With r2SCAN ΔSCF on r2SCAN+rVV10 geometries, we obtain for a Hf atom (bonded to 4 Cl, and to O and F of the surface) of intact adsorbed HfCl4 on fluorine-terminated m-HfO$_2$(001) with a bridging F density of 7.6 nm⁻² (adsorbate coverage of 0.95 per nm²) (remark: not checked against measurements; one of several forms of this termination; the surface is metastable, as it has a lower form; less sure for a transition metal in a compound) a ΔE$_B$(Hf 4f7/2) relative to Hf bound to 4 Cl in HfCl$_4$(g) of -1.23 eV, a Hf 4f7/2 XPS shift due to initial-state effects, relative to Hf with 4 bonded Cl neighbors in HfCl$_4$ vapor of -0.15 eV and a final-state contribution to the Hf 4f7/2 core-level shift relative to Hf bonded to 4 Cl in gas-phase HfCl$_4$ of -1.08 eV.